Computed values

| Compound | Symmetry | System | Theory | N(E) within ~0.4 eV of EF [states/eV per atom] |
|---|---|---|---|---|
| NbV2 | Fd-3m | Mo substituting for Nb, 1 in 8 | MS-B86bl | 1.200 |
| δ-Al3Ni2 | - | lead at the aluminum position (Pb_Al) (11-fold site), 1 in every 18 substituted | LDA | 0.278 |